Compound & Symmetry & Functional & Result & measured \\
\hline
ordered Cs$_{1.75}$Na$_{0.25}$PtBr$_{2}$Cl$_{4}$ & Cmm2, No. 35 & HSEsol & density 4.42 g/cm³; energy above competing phases 12 meV/atom & - \\
molybdenum rhenium boride MoRe$_{2}$B & Cmcm, No. 63 & r2SCAN & energy of formation -0.28 eV/atom & - \\
Sc$_{3}$AsS$_{3}$ & Pm$\bar{3}$m, No. 221 & r2SCAN+rVV10 & net moment 0.00 μB/atom & - \\
Ag$_{2}$Al intermetallic & Cmcm, No. 63 & r2SCAN & density 8.18 g/cm³; energy above competing phases 8 meV/atom; cohesive energy 3.16 eV/atom; states at Fermi level 0.26 per eV per atom & Ag2Al (Mg type (hP2), P63/mmc): density = 8.12 g/cm³ \\